With r2SCAN meta-GGA, we obtain for TiNbB3 in Cmcm an atomic volume of 9.7 Å³/atom.
Calculations on the (11-2) facet of uzonite (As4S5) with r2SCAN+rVV10 yield a surface energy γ of 0.18 J/m2.
With r2SCAN meta-GGA, we obtain for CuCrSnTe4 in Imma a shear modulus μ of 23 GPa and a tensile modulus of 61 GPa.
With r2SCAN+U, we obtain for Ni2V4O9 in Cc a calculated electronic band gap of 0.45 eV.
With r2SCAN meta-GGA, we obtain for the (221) surface of Th3GeSi in Cmmm a surface energy γ of 1.29 J/m2.
Calculations on Zn2HfO4 in C2/m with r2SCAN+rVV10 yield a shear modulus μ of 50 GPa and a tensile modulus of 126 GPa.
With r2SCAN meta-GGA, we obtain for rutile TiO2 in P42/mnm (spin polarization neglected) a density ρ of 4.23 g/cm3. When TiO2 (rutile, P42/mnm) is measured, the density is 4.25 g/cm³ (from X-ray cell).
With r2SCAN meta-GGA, we obtain for Heusler Cu2HfAl in Fm-3m a shear modulus μ of 59 GPa and a tensile modulus of 157 GPa.
With r2SCAN meta-GGA, we obtain for the (112) surface of In3AlN4 in I-42m (remark: may be polar) a surface energy γ of 2.37 J/m2.
Calculations on La2Hf2O7 in Cmc21 with HSE06 hybrid DFT yield a calculated electronic band gap of 5.67 eV. When La2Hf2O7 (pyrochlore, Fd-3m) is measured, the optical gap is 5.55 eV (film, indirect, annealed at 950 C, transmittance Tauc plot).
Calculations on Zr2VMn3 in P63/mmc with r2SCAN meta-GGA yield a shear modulus μ of 62 GPa and a tensile modulus of 148 GPa.
Calculations on Tm3Zr in P63/mmc with r2SCAN meta-GGA (remark: 4f moments left out) yield a magnetic moment of 0.41 Bohr magnetons per atom.
Calculations on Co2ZnSi in P4/mmm (element: Si, hole: whole) with r2SCAN, with a whole hole yield an absorption cross-section at the first Si K-edge peak with a full core hole of 0.265 Mb.
With r2SCAN+rVV10, we obtain for LiTcO4 in I-4 a bulk modulus K of 2 GPa.
Calculations on YRh3 in P63/mmc with r2SCAN meta-GGA yield a density ρ of 9.65 g/cm3, a formation energy with respect to competing phases of -18 meV/atom, a cohesive energy per atom of 5.71 eV per atom and a density of states at the Fermi energy of 0.81 per eV per atom.
Calculations on HfTa3Ga2 in Fmm2 with r2SCAN meta-GGA yield a shear modulus μ of 120 GPa and a tensile modulus of 295 GPa.